First-principles data

r²SCAN predicts that a neutral Ir vacancy (site 2 of 3) in Ca2Ir4ZnP3 (space group P-4m2) (30-atom cell) has a density of states within about 0.4 eV of the Fermi energy of 0.399 states/eV per atom.
GGA-PBEsol gives Al substituting for Si in PtSi2 (space group Pnnm) (1 in 16) a density of states within about 0.4 eV of the Fermi energy of 0.336 states/eV per atom.
EV93 predicts that orthorhombic Ni5 Pd2 Pt1 (space group Pmm2, orthorhombic) has a density of states within about 0.4 eV of the Fermi energy of 1.372 states/eV per atom, a degree of spin polarisation around E_F of -64.89 % and a maximum spin magnetic moment on a single atom of 0.821 μ_B.
GGA-PBEsol gives Ra on the Ba site in tetragonal Ba2 Nb5 O9 (space group P4/mmm, tetragonal) (1-in-4 replacement) a density of states within about 0.4 eV of the Fermi energy of 0.201 states/eV per atom.